DFT results

r²SCAN gives FeIr5 (151) (Cmmm, orthorhombic) a work function of 5.16 eV.